DFT results

formula, space group, theory, theoretical electronic band gap [eV]
CaPdGe, Imm2, DFT-HSE06, 0.00